Computed values

1. monoclinic Ga2O3, S_O–Vac_O center, in its lowest form at each charge: hybrid DFT (HSE06) (remark: not checked against measurements) relaxation volume of the defect with charge +2, electron chemical potential at the VBM 15.5 Å³, relaxation volume in charge state +2 with the Fermi level at the conduction band minimum 30.4 Å³, strain derivative of the defect formation energy, dE_f/dε, for biaxial tension in the (001) plane, q = +2, EF at the VBM -160 meV/%, strain sensitivity of the charged-state formation energy at the VBM, q = +2, uniaxial tensile stress along [100], signed per unit tensile strain 14 meV/%
2. an extra Pd atom in amorphous Ru46W28N26, relaxed from the largest voids, mean over sites: DFT (r2SCAN) (remark: a learned potential made the glass) Bader charge of Pd at its equilibrium site -0.17 e, atoms-in-molecules (AIM) volume of Pd at its stable site 16.2 Å³, Pd magmom, relaxed site 0 Bohr magnetons, nearest-neighbor distance of Pd in the relaxed structure 2.26 angstrom
3. 4H-SiC, Sc_Si–Sc_Si center, on the quasi-cubic site of Si and the quasi-cubic site of Si, net spin 1 μB at charge -1 and 0 μB at charge -2: HISS (remark: the pair isn't bound at some charges; such values missed their lab check) Eem for electron capture at q = -1 (vertical, if radiative) 2.02 eV, vertical photoionization energy for electron emission from charge state -2 2.87 eV, vertical photoluminescence energy for hole capture at charge -2 0.81 eV, Franck-Condon photoionization energy for hole release from charge -1 1.66 eV
4. copper in place of an hafnium atom in amorphous Hf41Si11N48, mean over sites: DFT (r2SCAN) (remark: not checked against measurements; a learned potential made the glass; some hops differ from the host atom's; only 2 sites gave a value; sites were chosen for an easy hop of the host's atom) vacancy binding energy, Eb, with a neighbouring Hf vacancy (positive if attractive) -0.46 eV, Ea(vacancy hop) − Ea(Hf self-hop), from barrier difference minus vacancy binding -0.88 eV
5. parallel heterobilayer of MgCl2 on PtSe2 in the AbC CaB stacking, sites lettered from the bottom, anions in capitals, strained to a common lattice: optB86b-vdW (remark: not checked against measurements) potential step ΔV (upper minus lower vacuum) 115.0 mV
6. C (Fd-3m), Sb on C's site, charge 0, spin 1/2, about C3v symmetry, nucleus: Sb with 7 C at 1.87 to 2.58 Å, part of the defect and with the most spin: hybrid DFT (HSE06) (remark: the cell is far too small for this state; the isotropic part lacks core polarization) ¹²¹Sb isotropic hyperfine parameter a 74.3 MHz, axial component (A∥ − A_iso)/2 of the antimony-121 hyperfine tensor 55.9 MHz
7. amorphous In-Ga oxide (In:Ga = 2:1), O atom (bonded to 3 In and 1 Ga; 2.57 Å from the defect) at an O vacancy holding one H (charge -1; as H on metal; the missing O was bonded to 2 In and 1 Ga; nearest metals In at 1.6 Å, Ga at 1.8 Å, In at 2.2 Å, In at 3.5 Å and In at 3.5 Å): HSE06 on r2SCAN geometries (remark: such values missed their lab check; a learned potential made the glass; it may ionize in a larger cell; metals trap two of the electrons, and in HSE06 such forms are almost never as stable as charge +1) ¹⁷O C_Q -2.93 MHz
8. Si-H oxidation step for SiGe in aqueous PAA (peracetic acid) modeled with the SiH(GeH3)(OH)-H cluster, 3 further explicit waters, etchant at 1 mol/L, multistep oxidation: PBE0-D3(BJ)/SMD//B3LYP-D4 (remark: this method missed its lab check) Gibbs free energy barrier at 25 °C (largest rise from the reactants or any preceding minimum) 88.7 kJ mol⁻¹, per-bond log10 TST rate (rate in s⁻¹) for 1 M etchant at T = 25 °C -2.7
9. orthorhombic Cu3Al (Pmmn, orthorhombic), free-standing (001) slab, 0.45 nm thick,, with the a axis shorter than b, 4 atomic layers, both faces Al/Cu-terminated and cut 0.77 Å above the next Cu layer, 300 K, current along [100]: RPBE on rescaled r2SCAN geometries (remark: not checked against measurements) Sharvin conductance per width GSh/W at a Fermi-level offset of -0.2 eV 6.49 G₀/nm, Sharvin conductance per width GSh/W at a Fermi-level offset of -0.1 eV 6.75 G₀/nm, Sharvin conductance per width GSh/W at a Fermi-level offset of +0.1 eV 7.11 G₀/nm, Sharvin conductance per width GSh/W at a Fermi-level offset of +0.2 eV 7.12 G₀/nm
10. amorphous In-Ga-Zn-O (In:Ga:Zn = 2:1:2), In atom (bonded to 5 O; to 4 O without the defect; 3.53 Å from the defect) at an O vacancy holding one H (charge +1; as H on metal; the missing O was bonded to 2 In and 1 Zn; nearest metals In at 2.0 Å, Zn at 2.1 Å, In at 2.1 Å, Zn at 2.9 Å and Ga at 3.6 Å): LAK on r2SCAN geometries (remark: such values missed their lab check, which had only other elements; a learned potential made the glass) ¹¹⁵In NMR quadrupolar coupling parameter C_Q 224 MHz
11. amorphous In-Ga-Zn-O (In:Ga:Zn = 10:1:1), In atom (with a share of the trapped electrons; neighbours O at 2.15, 2.21, 2.27, 2.36 and 2.36 Å; nearest metal In at 2.74 Å; 2.72 Å from the defect) at interstitial H (charge -1; as a hydroxyl; nearest metals Ga at 2.4 Å, In at 2.6 Å, In at 2.7 Å, In at 2.7 Å and In at 3.2 Å): DFT (r2SCAN) (remark: not checked against measurements; a learned potential made the glass; metals trap two of the electrons, and in HSE06 such forms are almost never as stable as charge +1; includes a lasting rearrangement of the glass; without the cell's charged background, about 0.2 eV higher per unit of positive charge; with the core hole its sign may differ) initial-state chemical shift of the In 1s binding energy from its mean in the defect-free film 0.53 eV, initial-state indium 1s core-electron binding energy minus that of the same atom without the defect 0.61 eV
12. ZrCp(NMe2)3 adsorbed on hydroxylated monoclinic HfO2(001), with 7.6 bridging OH per nm², coverage 0.95 per nm², intact: r2SCAN+rVV10 (remark: at best metastable, as a reacted form is lower in r2SCAN+rVV10) length of the shortest adsorbate-to-surface N-Hf bond 2.33 angstrom, length of the shortest adsorbate-to-surface Zr-O bond 2.21 angstrom, shortest H···N hydrogen-bond distance (surface O-H donor) 1.77 angstrom, largest Δr(Zr–N) upon adsorption 0.334 angstrom, largest Δr(Zr–C) upon adsorption 0.132 angstrom, largest Δr(C–N) upon adsorption 0.030 angstrom
13. B1 MgO, Al_Mg–H_i center, charge +1, spin 1/2, about Cs symmetry, nucleus: H with 4 Mg at 1.84 to 1.91 Å and 4 O at 1.91 to 1.98 Å, part of the defect and with the most spin: hybrid DFT (HSE06) (remark: this charge is never the stable one) ¹H principal hyperfine coupling constant (smallest in magnitude) 1193 MHz, ¹H A-tensor principal component of second-largest magnitude 1193 MHz, ¹H principal hyperfine coupling constant (largest in magnitude) 1198 MHz
14. reaction SiH3N(CH3)2* → SiH2N(CH3)2* + H* on Si-terminated CoSi2(111) precovered with 2.7 Me-amd per nm², 1.49 nm² cell, Me-amd: N,N'-dimethylacetamidinate: harmonic transition-state theory on rev-vdW-DF2 (remark: this method missed its lab check on clean surfaces' barriers; an adsorbed state may be short-lived; the layer has a lower arrangement that the search missed; may be too fast, as any rise to the separated fragments isn't counted) log10(kf/s⁻¹) at 200 °C 4.9, log10(kf/s⁻¹) at 300 °C 6.1, log10(kf/s⁻¹) at 400 °C 6.9
15. amorphous In-Ga-Zn oxide (In:Ga:Zn = 1:1:4), O atom (bonded to 1 Ga and 3 Zn; 2.45 Å from the defect) at an O vacancy holding two H (charge 0; as two H on metals; the missing O was bonded to 2 In and 2 Zn; nearest metals In at 2.0 Å, Zn at 2.1 Å, Zn at 2.2 Å, In at 2.9 Å and Ga at 3.1 Å): HSE06 on r2SCAN geometries (remark: such values missed their lab check; a learned potential made the glass; the sign means little, as η is near 1) ¹⁷O C_Q 4.01 MHz
16. decomposition of adsorbed SiH3SiH2SiH2 to adsorbed SiH3SiH2 and adsorbed SiH2 on Si/Ti-terminated Ti5Si3(0001): optB88-vdW//rev-vdW-DF2 (remark: not checked against measurements; the program warned about an electronic state; an adsorbate has partly split) ΔrE for separately adsorbed species -0.90 eV
17. an adatom of Ti on free-standing monolayer WSe2 (2H) under 2% biaxial tension: r2SCAN+rVV10 + spin-orbit coupling (remark: such values missed their lab check) E(2+/+) - E_VBM -0.41 eV, E_CBM - E(2+/+) 1.58 eV, (+2/+1) transition level referenced to vacuum -5.58 eV, E(+/0) - E_VBM -0.23 eV, E_CBM - E(+/0) 1.40 eV, (+1/0) transition level referenced to vacuum -5.40 eV
18. host N atom near the interface of Si4O5N2 on Si(001), 0.1 Å into the amorphous Si4O5N2 from interface 2, total charge +1, reaction: H in a bond of the channel → H on the interface's N: r2SCAN + harmonic transition-state theory (remark: one path at one site in one model; only H's modes are counted; no tunnelling; not checked against measurements) kinetic isotope effect on the reverse rate constant, kH/kD, at 125 °C 4.9, kinetic isotope effect on the reverse rate constant, kH/kD, at 400 °C 2.6
19. V_O + Se near the interface of a-SiO2 on a-InGaZnO4, 0.8 Å into the amorphous InGaZnO4 from interface 1: DFT (r2SCAN) (remark: one site in one model; a metastable level in HSE06; the glass itself may hold the carrier; the same calculation in HSE06 missed its lab check) thermodynamic transition level ε(+2/+1) relative to the valence band maximum of amorphous InGaZnO4 1.17 eV, thermodynamic transition level ε(+1/0) relative to the valence band maximum of amorphous InGaZnO4 0.89 eV
20. β-Si3N4(0001) with 6.0 NH2 and 6.0 NH per nm², band of the Si-N stretch of NH2 bonded to Si (mixed with the motion of the slab's own bonds; the lower in wavenumber of 2 such; one mode per cell) at the reacting site after the step Ru(dmbd)(CO)3 → Ru(dmbd)(CO)2* + CO (dmbd = 2,3-dimethylbutadiene), 1.5 nm² cell: rev-vdW-DF2 (remark: the product may have lower forms) d_avg of the bonds involved in the stretching mode 1.763 angstrom
21. the reaction Sc(acac)3* + H* → Sc(acac)2* + Hacac* on Al/Sc-terminated Al3Sc(111) precovered with 6.9 H per nm², 2.03 nm² cell, Hacac: acetylacetone (enol), acac: acetylacetonate: harmonic transition-state theory on optB88-vdW//rev-vdW-DF2 (remark: the same calculation in rev-vdW-DF2 missed its lab check on clean surfaces' barriers; the saddle has no imaginary mode on a rigid slab; the layer rearranges into a higher form than its reference, and a lower one may exist; the search may have missed a lower arrangement of the layer; the barrier may be too low, as DFT didn't follow the whole path; DFT didn't follow the whole path; may be too fast, as any rise to the separated fragments isn't counted) log10 of the forward rate constant in s⁻¹ at 200 °C, per site at unit coverages -11.8, log10 of the forward rate constant in s⁻¹ at 300 °C, per site at unit coverages -7.5, log10 of the forward rate constant in s⁻¹ at 400 °C, per site at unit coverages -4.5
22. amorphous In-Ga-Zn oxide (In:Ga:Zn = 1:3:2), O atom (neighbours Ga at 1.84 Å (which has 4 O), Zn at 1.93 Å (4 O), In at 2.15 Å (5 O)), defect-free, quenched sample 6, 1 eV broadening, energy scale calibrated to ZnO's measured peak: r2SCAN with a full core hole (remark: such values missed their lab check; a learned potential made the glass) photon energy at which the O K-edge absorption cross section first reaches 0.25 Mb 531.84 eV, center of mass of the O K-edge XAS spectrum between 528 and 548 eV 538.48 eV, position of the 1st of 3 absorption peaks at the O K edge 533.9 eV, O K-edge absorption peak energy (2nd of 3 peaks) 541.0 eV, O K-edge absorption peak energy (3rd of 3 peaks) 545.7 eV
23. clean wurtzite ZnO(10-10), O atom (bonded to Mo, and to Zn of the surface) of intact adsorbed MoO2Cl2, coverage 0.75 per nm²: PBEsol ΔSCF on r2SCAN+rVV10 geometries (remark: not checked against measurements; partly dissociated, with a bond stretched by over 18%; at best metastable, as a reacted form is lower; less sure, as electrons probably drifted into a level that the hole pulls down) O 1s BE shift (reference: O attached to Mo in MoO2Cl2 vapor) -2.05 eV
24. rutile SnO2 (P42/mnm, tetragonal), Ta_Sn, in its lowest form at each charge: hybrid DFT (HSE06) (remark: not checked against measurements) relaxation volume of the defect with charge +1, electron chemical potential at the VBM -2.3 Å³, relaxation volume in charge state +1 with the Fermi level at the conduction band minimum 6.5 Å³, strain derivative of the defect formation energy, dE_f/dε, for biaxial tension in the (001) plane, q = +1, EF at the VBM 31 meV/%, strain sensitivity of the charged-state formation energy at the VBM, q = +1, uniaxial tensile stress along [100], signed per unit tensile strain 7 meV/%